{"compound": "CoMoP2", "space_group": "P63/mmc", "method": "r2SCAN+rVV10", "DOS near EF (about ±0.4 eV) [states/eV per atom]": 0.382}
{"compound": "Nb", "space_group": "P63/mmc", "system": "(10-10) surface plane, 14.1-Å-thick slab", "method": "r2SCAN", "DOS near EF (about ±0.2 eV) [states/eV per atom]": 0.990}
{"compound": "Ti2V5W5", "space_group": "P3m1", "system": "hafnium replacing vanadium (next to 2 Ti, 3 V and 9 W), 1 of 15 replaced", "method": "HSE06", "DOS near EF (about ±0.4 eV) [states/eV per atom]": 0.867}
{"compound": "Sr4Mg5La", "space_group": "P4/mmm", "system": "(110) surface plane, 5.7-Å-thick slab", "method": "r2SCAN", "E_vac − EF [eV]": 2.8}
{"compound": "BaO", "system": "(10-10) film, about 8 Å thick, with Sr for the outermost Ba", "method": "PBEsol", "electron affinity [eV]": 1.6}
{"compound": "Zr10FeSb5", "space_group": "C2", "system": "neutral zirconium vacancy (15-fold site), 32 atoms per supercell", "method": "BEEF-vdW", "DOS near EF (about ±0.4 eV) [states/eV per atom]": 0.917, "spin polarization near EF [%]": -0.19, "cell spin magnetic moment [μB]": 3.652, "highest spin magnetic moment among all atomic sites [μB]": 2.134}
{"compound": "MnAuAg", "space_group": "I4mm", "system": "(110) surface, 11.8 Å film", "method": "PBEsol", "surface energy γ [J/m²]": 1.2}
{"compound": "Cu2NiAg3Al2", "space_group": "Pm", "method": "HSE06", "cell volume per atom [Å3/atom]": 15}
{"compound": "CuFe2Ge2", "space_group": "Pmma", "system": "neutral iron antisite on the germanium site (6-fold site), 30 atoms per supercell", "method": "r2SCAN", "DOS near EF (about ±0.4 eV) [states/eV per atom]": 0.502, "spin polarization near EF [%]": -32.29, "cell spin magnetic moment [μB]": 31.36, "highest spin magnetic moment among all atomic sites [μB]": 3.213}
{"compound": "HfZr3TiN5", "space_group": "I4mm", "system": "S substituting for N (next to 4 Hf and 2 Zr), 1 in 25", "method": "SevenNet-0 (machine-learned potential)", "substitution energy E_sub [eV]": 2.0}
{"compound": "La3AgAl3Ge2", "space_group": "P31m", "system": "neutral aluminum vacancy, 27 atoms per supercell", "method": "PBEsol", "DOS near EF (about ±0.4 eV) [states/eV per atom]": 0.493}
{"compound": "CaYSe2", "space_group": "P4/mmm", "method": "HSE06", "DOS near EF (about ±0.4 eV) [states/eV per atom]": 0.267, "modulus of rigidity (Hill average) [GPa]": 42.95, "Young's modulus E in the Hill approximation [GPa]": 106.4, "elastic modulus C11 [GPa]": 120.5, "elastic modulus C12 [GPa]": 65.78, "elastic modulus C13 [GPa]": 18.96}
{"compound": "CuNb2O6", "space_group": "P-1", "system": "silver replacing copper, 1 of 4 replaced", "method": "r2SCAN", "remark": "not the ground state", "unit-cell parameter a [Å]": 3.843, "unit-cell parameter b [Å]": 5.185, "unit cell dimension c [Å]": 6.535, "doped-site bond distance d_avg, averaged over the 4 nearest neighbours [Å]": 2.139, "lattice volume change on a per-atom basis [%]": 1.498}
{"compound": "LaVO3", "space_group": "Pnma", "system": "arsenic replacing oxygen (5-fold site), 1 of 24 replaced", "method": "r2SCAN", "remark": "not the ground state", "DOS near EF (about ±0.4 eV) [states/eV per atom]": 0.237, "spin polarization near EF [%]": 99.90, "cell spin magnetic moment [μB]": 15, "highest spin magnetic moment among all atomic sites [μB]": 1.596}
{"compound": "CaLa2Ni4Ga2", "space_group": "C2/m", "system": "(001) surface, 8.0 Å film", "method": "LDA", "E_vac − EF [eV]": 2.8}
{"compound": "GeS2-II", "method": "MACE-MPA-0 (machine-learned potential)", "incompressibility [GPa]": 22, "experiment": "GeS2 (amorphous): bulk modulus 13.5 GPa"}
{"compound": "MnHfSb2", "space_group": "P-3m1", "system": "(10-10) surface, 10.3 Å film", "method": "HSE06", "net magnetization [μB/atom]": 1.1}
{"compound": "RuSn2", "space_group": "I4/mcm", "system": "bismuth replacing ruthenium, x_Bi = 12.5%", "method": "r2SCAN", "unit-cell parameter a [Å]": 6.502, "unit cell dimension c [Å]": 5.888, "doped-site bond distance d_avg, averaged over the 10 nearest neighbours [Å]": 3.039, "lattice volume change on a per-atom basis [%]": 5.677}
{"compound": "ordered MgTe0.25S0.75", "space_group": "Amm2", "method": "SOGGA", "cell volume per atom [Å3/atom]": 26}
{"compound": "CaMgLaAg", "space_group": "P4mm", "system": "neutral Ca vacancy, 32-atom cell, from the pure elements", "method": "HSE06", "remark": "doubtful: it includes the strain energy of another functional's geometry", "defect formation energy [eV]": 1.1}
{"compound": "Rb3NaRu2O8", "space_group": "P-3m1", "system": "fluorine replacing oxygen (2-fold site), 1 of 24 replaced", "method": "PBEsol", "cell spin magnetic moment [μB]": 11, "highest spin magnetic moment among all atomic sites [μB]": 0.843}
{"compound": "TiCoSi4", "space_group": "R-3m", "system": "(11-20) surface plane, 7.2-Å-thick slab", "method": "HSEsol", "computed band gap [eV]": 0.0}
{"compound": "MnSnIn4S8", "space_group": "R3m", "system": "neutral indium vacancy (6-fold site), 28-atom supercell, elemental reference states", "method": "PBEsol", "remark": "not the ground state", "defect formation energy [eV]": 1.8}
{"compound": "Mg6AuZn", "space_group": "C2/m", "method": "r2SCAN", "unit-cell parameter a [Å]": 6.579, "unit-cell parameter b [Å]": 6.562, "unit cell dimension c [Å]": 8.033}